DFT results

In<sub>3</sub>GaSb<sub>2</sub>P<sub>2</sub> (Cmm2) was studied in HSE06 (remark: doubtful: it includes the strain energy of another functional's geometry), where its ΔE<sub>mix</sub> vs. P-43m In<sub>3</sub>GaP<sub>4</sub> and P-43m In<sub>3</sub>GaSb<sub>4</sub> equals 56.92 meV atom⁻¹.